{"formula": "reaction RuCp2(g) + CH3CH2OH(g) → Ru(s) + 2 CpH(g) + CH3CHO(g)", "xc": "r2SCAN+rVV10//rev-vdW-DF2", "remark": "this method missed its lab check, putting depositions too far uphill", "ZPE-uncorrected reaction energy (electronic energies only) [eV]": 1.19, "Gibbs free energy of reaction at 200 °C and 1 bar partial pressure of each gas [eV]": 0.10, "Gibbs free energy of reaction at 300 °C and 1 bar partial pressure of each gas [eV]": -0.10, "Gibbs free energy of reaction at 400 °C and 1 bar partial pressure of each gas [eV]": -0.29}
{"formula": "reaction Nb(CH3)3Cl2(g) + 3 SiH3CH3(g) → NbSi2(s) + SiCl2(g) + 3/2 H2(g) + 6 CH4(g)", "xc": "r2SCAN+rVV10//rev-vdW-DF2", "remark": "this method missed its lab check, putting depositions too far uphill", "ZPE-uncorrected reaction energy (electronic energies only) [eV]": -3.87, "Gibbs free energy of reaction at 200 °C and 1 bar partial pressure of each gas [eV]": -5.77, "Gibbs free energy of reaction at 300 °C and 1 bar partial pressure of each gas [eV]": -6.22, "Gibbs free energy of reaction at 400 °C and 1 bar partial pressure of each gas [eV]": -6.65}
{"formula": "MoO2Cl2 (g) + 3 CH3CH2OH (g) = Mo (s) + 3 CH3CHO (g) + 2 HCl (g) + 2 H2O (g)", "xc": "r2SCAN+rVV10//rev-vdW-DF2", "remark": "this method missed its lab check, putting depositions too far uphill", "ZPE-uncorrected reaction energy (electronic energies only) [eV]": 3.40, "Gibbs free energy of reaction at 200 °C and 1 bar partial pressure of each gas [eV]": 0.89, "Gibbs free energy of reaction at 300 °C and 1 bar partial pressure of each gas [eV]": 0.46, "Gibbs free energy of reaction at 400 °C and 1 bar partial pressure of each gas [eV]": 0.02}
{"formula": "reaction Ir(acac)(CO)2(g) + 6 O2(g) → Ir(s) + 7 CO2(g) + 3/2 H2(g) + 2 H2O(g)", "case": "acac: acetylacetonate", "xc": "rev-vdW-DF2", "remark": "this method missed its lab check, putting depositions too far uphill", "ZPE-uncorrected reaction energy (electronic energies only) [eV]": -24.96, "Gibbs free energy of reaction at 200 °C and 1 bar partial pressure of each gas [eV]": -27.01, "Gibbs free energy of reaction at 300 °C and 1 bar partial pressure of each gas [eV]": -27.40, "Gibbs free energy of reaction at 400 °C and 1 bar partial pressure of each gas [eV]": -27.80}
{"formula": "the reaction Ni(CO)4(g) + 2 SiH2I2(g) → NiSi2(s) + 4 CO(g) + 2 H2(g) + 2 I2(g)", "xc": "RPBE//rev-vdW-DF2", "remark": "this method missed its lab check, putting depositions too far uphill", "ZPE-uncorrected reaction energy (electronic energies only) [eV]": 4.29, "Gibbs free energy of reaction at 200 °C and 1 bar partial pressure of each gas [eV]": 1.15, "Gibbs free energy of reaction at 300 °C and 1 bar partial pressure of each gas [eV]": 0.55, "Gibbs free energy of reaction at 400 °C and 1 bar partial pressure of each gas [eV]": -0.04}
{"formula": "reaction of gaseous TiI4 with 4/3 Si3H8(g) to give solid TiSi2, 2 SiI2(g) and 16/3 H2(g)", "xc": "rev-vdW-DF2", "remark": "this method missed its lab check, putting depositions too far uphill", "ZPE-uncorrected reaction energy (electronic energies only) [eV]": 2.02, "Gibbs free energy of reaction at 200 °C and 1 bar partial pressure of each gas [eV]": -0.93, "Gibbs free energy of reaction at 300 °C and 1 bar partial pressure of each gas [eV]": -1.48, "Gibbs free energy of reaction at 400 °C and 1 bar partial pressure of each gas [eV]": -2.03}
{"formula": "reaction 2 Ru(chd)(CO)3(g) + 3 SiH2I2(g) → Ru2Si3(s) + 2 chd(g) + 6 CO(g) + 3 H2(g) + 3 I2(g)", "case": "chd: 1,3-cyclohexadiene", "xc": "r2SCAN+rVV10//rev-vdW-DF2", "remark": "this method missed its lab check, putting depositions too far uphill", "ZPE-uncorrected reaction energy (electronic energies only) [eV]": 6.87, "Gibbs free energy of reaction at 200 °C and 1 bar partial pressure of each gas [eV]": 0.79, "Gibbs free energy of reaction at 300 °C and 1 bar partial pressure of each gas [eV]": -0.36, "Gibbs free energy of reaction at 400 °C and 1 bar partial pressure of each gas [eV]": -1.50}
{"formula": "reaction Co(iPr-dad)2(g) + 4 SiH3Cl(g) → CoSi2(s) + 8/3 CH3CCH(g) + 2 SiCl2(g) + 2 CH3CN(g) + C2H4(g) + 2 HCN(g) + 32/3 H2(g)", "case": "iPr-dad: 1,4-diisopropyl-1,4-diazabutadiene", "xc": "optB88-vdW//rev-vdW-DF2", "remark": "this method missed its lab check, putting depositions too far uphill", "ZPE-uncorrected reaction energy (electronic energies only) [eV]": 13.37, "Gibbs free energy of reaction at 200 °C and 1 bar partial pressure of each gas [eV]": 0.86, "Gibbs free energy of reaction at 300 °C and 1 bar partial pressure of each gas [eV]": -1.34, "Gibbs free energy of reaction at 400 °C and 1 bar partial pressure of each gas [eV]": -3.55}
{"formula": "the reaction WOCl4(g) + 2 SiCl4(g) + 7 H2(g) → WSi2(s) + 12 HCl(g) + H2O(g)", "xc": "r2SCAN+rVV10//rev-vdW-DF2", "remark": "this method missed its lab check, putting depositions too far uphill", "ZPE-uncorrected reaction energy (electronic energies only) [eV]": 6.50, "Gibbs free energy of reaction at 200 °C and 1 bar partial pressure of each gas [eV]": 4.31, "Gibbs free energy of reaction at 300 °C and 1 bar partial pressure of each gas [eV]": 3.82, "Gibbs free energy of reaction at 400 °C and 1 bar partial pressure of each gas [eV]": 3.33}
{"formula": "reaction RhCp(CO)2(g) + 23/6 O3(g) → Rh(s) + 2/3 CpH(g) + 5/3 CO2(g) + 2 CO(g) + 23/6 O2(g) + 1/2 H2O(g)", "xc": "rev-vdW-DF2", "remark": "this method missed its lab check, putting depositions too far uphill", "ZPE-uncorrected reaction energy (electronic energies only) [eV]": -11.68, "Gibbs free energy of reaction at 200 °C and 1 bar partial pressure of each gas [eV]": -14.31, "Gibbs free energy of reaction at 300 °C and 1 bar partial pressure of each gas [eV]": -14.85, "Gibbs free energy of reaction at 400 °C and 1 bar partial pressure of each gas [eV]": -15.38}
{"formula": "reaction MoCl4(g) + Si3H8(g) → MoSi2(s) + SiCl4(g) + 4 H2(g)", "xc": "optB88-vdW//rev-vdW-DF2", "remark": "this method missed its lab check, putting depositions too far uphill", "ZPE-uncorrected reaction energy (electronic energies only) [eV]": -4.03, "Gibbs free energy of reaction at 200 °C and 1 bar partial pressure of each gas [eV]": -5.21, "Gibbs free energy of reaction at 300 °C and 1 bar partial pressure of each gas [eV]": -5.43, "Gibbs free energy of reaction at 400 °C and 1 bar partial pressure of each gas [eV]": -5.65}
{"formula": "reaction RuCl4(g) → 1/2 [RuCl4]2(g)", "xc": "rev-vdW-DF2", "remark": "this method missed its lab check, putting depositions too far uphill", "ZPE-uncorrected reaction energy (electronic energies only) [eV]": -0.54, "Gibbs free energy of reaction at 200 °C and 1 bar partial pressure of each gas [eV]": -0.12, "Gibbs free energy of reaction at 300 °C and 1 bar partial pressure of each gas [eV]": -0.04, "Gibbs free energy of reaction at 400 °C and 1 bar partial pressure of each gas [eV]": 0.04}
{"formula": "reaction 3 [AlH(CH3)2]2(g) + 1/2 [ScI3]2(g) → Al3Sc(s) + 3 AlI(g) + 3 H2(g) + 12 CH3(g)", "xc": "optB88-vdW//rev-vdW-DF2", "remark": "this method missed its lab check, putting depositions too far uphill", "ZPE-uncorrected reaction energy (electronic energies only) [eV]": 28.17, "Gibbs free energy of reaction at 200 °C and 1 bar partial pressure of each gas [eV]": 17.37, "Gibbs free energy of reaction at 300 °C and 1 bar partial pressure of each gas [eV]": 15.41, "Gibbs free energy of reaction at 400 °C and 1 bar partial pressure of each gas [eV]": 13.47}
{"formula": "reaction 3 NbSi2(s) + NbH3Cp2(g) → 4 NbC(s) + 6 SiC(s) + 13/2 H2(g)", "xc": "rev-vdW-DF2", "remark": "this method missed its lab check, putting depositions too far uphill", "ZPE-uncorrected reaction energy (electronic energies only) [eV]": -4.30, "Gibbs free energy of reaction at 200 °C and 1 bar partial pressure of each gas [eV]": -8.29, "Gibbs free energy of reaction at 300 °C and 1 bar partial pressure of each gas [eV]": -8.86, "Gibbs free energy of reaction at 400 °C and 1 bar partial pressure of each gas [eV]": -9.45}
{"formula": "the reaction 3 CoSi(s) + CoCp(CO)2(g) → 2 Co2Si(s) + SiO2(s) + 23/4 C(s) + 5/4 CH4(g)", "xc": "RPBE//rev-vdW-DF2", "remark": "this method missed its lab check, putting depositions too far uphill", "ZPE-uncorrected reaction energy (electronic energies only) [eV]": -5.27, "Gibbs free energy of reaction at 200 °C and 1 bar partial pressure of each gas [eV]": -4.82, "Gibbs free energy of reaction at 300 °C and 1 bar partial pressure of each gas [eV]": -4.73, "Gibbs free energy of reaction at 400 °C and 1 bar partial pressure of each gas [eV]": -4.63}
{"formula": "reaction Ru(cod)(CO)3(g) → Ru(s) + 13/2 C(s) + 3/2 CO2(g) + 3 CH4(g)", "case": "cod: 1,5-cyclooctadiene", "xc": "rev-vdW-DF2", "remark": "this method missed its lab check, putting depositions too far uphill", "ZPE-uncorrected reaction energy (electronic energies only) [eV]": -4.50, "Gibbs free energy of reaction at 200 °C and 1 bar partial pressure of each gas [eV]": -6.75, "Gibbs free energy of reaction at 300 °C and 1 bar partial pressure of each gas [eV]": -7.18, "Gibbs free energy of reaction at 400 °C and 1 bar partial pressure of each gas [eV]": -7.59}
{"formula": "reaction Ir(C2H4)2Cp(g) + 2 Al(C2H5)3(g) → IrAl(s) + Al(C2H5)2Cp(g) + 5 C2H4(g) + C2H6(g) + H2(g)", "xc": "RPBE//rev-vdW-DF2", "remark": "this method missed its lab check, putting depositions too far uphill", "ZPE-uncorrected reaction energy (electronic energies only) [eV]": -0.75, "Gibbs free energy of reaction at 200 °C and 1 bar partial pressure of each gas [eV]": -4.35, "Gibbs free energy of reaction at 300 °C and 1 bar partial pressure of each gas [eV]": -5.01, "Gibbs free energy of reaction at 400 °C and 1 bar partial pressure of each gas [eV]": -5.66}
{"formula": "reaction Ru(CO)5(g) + 3 [AlH(CH3)2]2(g) → RuAl6(s) + 5 CO(g) + 6 CH3(g) + 6 CH4(g)", "xc": "rev-vdW-DF2", "remark": "this method missed its lab check, putting depositions too far uphill", "ZPE-uncorrected reaction energy (electronic energies only) [eV]": 9.85, "Gibbs free energy of reaction at 200 °C and 1 bar partial pressure of each gas [eV]": 1.56, "Gibbs free energy of reaction at 300 °C and 1 bar partial pressure of each gas [eV]": -0.06, "Gibbs free energy of reaction at 400 °C and 1 bar partial pressure of each gas [eV]": -1.65}